| Compound | Case | Method | Remark | Result |
|---|---|---|---|---|
| nitrogen vacancy with an added hydrogen atom near the interface of Si3N4 deposited on the polar faces of GaN | Si3N4/GaN interface 1, gallium-polar (0001) orientation of the GaN, 3.9 Å into the GaN | HSE06 | one site in one model; this method missed its lab check | isotropic Ga-69 hyperfine coupling of the atom with the most spin (charge state -1) 2008.1 MHz |
| F on N's site with added H near the interface of Al2O3 on GaN(0001) | Al2O3/GaN interface 1, gallium-polar (0001) orientation of the GaN, 6.2 Å into the GaN | HSE06 | one site in one model; its depth differs with its charge; this method missed its lab check | isotropic Ga-69 hyperfine coupling of the atom with the most spin (charge state +2) 1909.4 MHz |